We ran DD-PBE0 on HSE06 geometries on Pt on Ga's site in wurtzite GaN (space group P63mc) (charge 0, spin 3/2, about C3v symmetry, nucleus: Ga with 4 N at 1.93 to 1.95 Å, 3.2 Å from the atom with the most spin, mean of 3 alike) (remark: the sign means little, as η is near 1) and found that its ⁶⁹Ga nuclear quadrupole coupling eQV_zz/h is 4.73 MHz.